Be<sub>2</sub>Cd<sub>3</sub>SeS<sub>4</sub> (Cm); r²SCAN; static ε<sub>r</sub>: 9
ordered Ga<sub>0.2</sub>In<sub>0.8</sub>N (I-4m2); HSE06; heat of formation: 0.0 eV/atom